Task: estimate the r²SCAN+rVV10 result for AlTe in P6$_{3}$/mmc.
Answer: conduction-band density-of-states effective mass 0.89 mₑ, 300 K effective density of conduction-band states N$_{C}$ 2.1e+19 cm⁻³, spacing of the two lowest CBs 0.24 eV, effective hole mass 0.42 mₑ, density-of-states mass m$_{d}$* for holes 0.73 mₑ and N$_{v}$ at room temperature 1.6e+19 cm⁻³

Q: What does r²SCAN give for Y3Pd7Ge4 in C2/m?
A: The average net Bader charge per Y atom is 1.77 e, the average net Bader charge per Pd atom is -0.63 e and the average net Bader charge per Ge atom is -0.21 e.

Q: What does r²SCAN give for Zr$_{2}$Pt$_{9}$Sn in P4/mmm?
A: The CIELAB lightness L* is 81, the a* value is 2, the CIELAB b* is -3 and the colour coordinate C* (CIELAB) is 3.

Task: estimate the r²SCAN result for La2Ce3AcN6 in C2/m.
Answer: Ce 4f PDOS per atom integrated over occupied states 1.0, Ce 4f-band center vs. E$_{F}$ (occupied states) -1.06 eV, Ac 6d PDOS per atom integrated over occupied states 1.4, Ac 6d-band center vs. E$_{F}$ (occupied states) -2.40 eV, Ac 5f PDOS per atom integrated over occupied states 0.3 and Ac 5f-band center vs. E$_{F}$ (occupied states) -2.54 eV

Task: estimate the r²SCAN result for SrSnSi$_{3}$O$_{9}$ in P$\bar{6}$c2.
Answer: average net Bader charge per Sr atom 1.73 e, average net Bader charge per Sn atom 2.70 e, average net Bader charge per Si atom 3.33 e and average net Bader charge per O atom -1.60 e

Q: What does r²SCAN give for LaPtH$_{5}$ in C2/c?
A: The average net Bader charge per La atom is 1.93 e, the average net Bader charge per Pt atom is -0.35 e and the average net Bader charge per H atom is -0.32 e.

Q: What does r²SCAN+rVV10 give for In$_{3}$Te in Imm2?
A: The cell volume per atom is 29 Å3/atom.

Task: estimate the r²SCAN+rVV10 result for C22H30N4O2 in P-1.
Answer: formation energy -0.1 eV per atom